DFT results

wurtzite HgTe (P6$_{3}$mc, hexagonal) was studied in r2SCAN+rVV10, where its elastic tensor component C$_{44}$ equals 10.42 GPa, its ν$_{VRH}$ equals 0.365, its v$_{L}$ (polycrystal) equals 2.756 km s⁻¹, its shear sound speed (polycrystalline) equals 1.272 km s⁻¹ and its Debye temperature (elastic) equals 130.4 K. Measurements on HgTe (F-43m) find a Poisson's ratio of 0.35 (290 K, Hill average from single-crystal stiffnesses), a longitudinal speed of sound of 2.76 km/s (298 K) and a Debye temperature of 147 K.
Within MACE-MPA-0 (machine-learned potential), tetragonal CrNi$_{6}$Pb (P4/mmm, tetragonal) is found to have an elastic tensor component C$_{44}$ of 76.08 GPa, a ν$_{VRH}$ of 0.309, a v$_{L}$ (polycrystal) of 5.032 km s⁻¹, a shear sound speed (polycrystalline) of 2.647 km s⁻¹ and a Debye temperature (elastic) of 379.8 K.